| Formula | Symmetry | Case | Theory | Remark | Result |
|---|---|---|---|---|---|
| rhombohedral MgGeN2 (magnesium germanium nitride) | R-3m | -1% biaxial strain in the (10-10) plane | PBEsol | - | strain energy per atom 2.812 meV per atom; average in-plane stress (tensile positive) -4.744 GPa |
| In2Ga2As3Sb | P3m1 | +1% biaxial strain in the (0001) plane | rev-vdW-DF2 | - | strain energy per atom 1.776 meV per atom; average in-plane stress (tensile positive) 1.043 GPa |
| alpha-Bi2SeO5 | - | +1.6% biaxial strain in the (100) plane, other dimensions held | rVV10 | - | strain energy per atom 3.389 meV per atom; average in-plane stress (tensile positive) 1.971 GPa |
| monoclinic BaAl2O4 (barium aluminate) | C2 | -1.2% uniaxial strain along [001] | r2SCAN | doubtful | strain energy per atom 1.379 meV per atom; uniaxial tensile stress (negative in compression) -2.449 GPa |